DFT results

At the r²SCAN level, Gd on Si's site in Si2ON2 (Cmc21) shows a Gd–O nearest-neighbour bond length for charge +3 of 2.12 angstrom, a Gd displacement from the ideal lattice site, charge state +3 of 2.47 angstrom, a Gd–O nearest-neighbour bond length for charge 0 of 2.08 angstrom, a Gd displacement from the ideal lattice site, charge state 0 of 0.97 angstrom, a Gd–O nearest-neighbour bond length for charge -1 of 2.09 angstrom and a Gd displacement from the ideal lattice site, charge state -1 of 0.42 angstrom.
According to r²SCAN, gadolinium substituting for zinc (Gd_Zn) in SnZn₂O₄ (No. 91) (Wyckoff position 4c, coordinated by 4 O at an average distance of 1.99 Å) has a Gd–O nearest-neighbour bond length for charge +1 of 2.13 angstrom and a Gd displacement from the ideal lattice site, charge state +1 of 0.02 angstrom.
According to r²SCAN, gadolinium substituting for hafnium (Gd_Hf) in ZrHfO₄ (No. 2) (alloy with an ordered atomic arrangement) (remark: this charge state isn't settled) has a Gd–O nearest-neighbour bond length for charge +1 of 2.19 angstrom and a Gd displacement from the ideal lattice site, charge state +1 of 0.16 angstrom.
At the r²SCAN level, Gd on Mg's site in MgO (Fm-3m) shows a Gd–O nearest-neighbour bond length for charge +1 of 2.22 angstrom, a Gd displacement from the ideal lattice site, charge state +1 of 0.00 angstrom, a Gd–O nearest-neighbour bond length for charge 0 of 2.23 angstrom and a Gd displacement from the ideal lattice site, charge state 0 of 0.01 angstrom.
According to HSE, gadolinium substituting for zirconium (Gd_Zr) in orthorhombic ZrPbO₃ (remark: this charge state isn't settled) has a Gd–O nearest-neighbour bond length for charge +1 of 2.21 angstrom, a Gd displacement from the ideal lattice site, charge state +1 of 0.07 angstrom, a Gd–O nearest-neighbour bond length for charge -1 of 2.20 angstrom and a Gd displacement from the ideal lattice site, charge state -1 of 0.04 angstrom.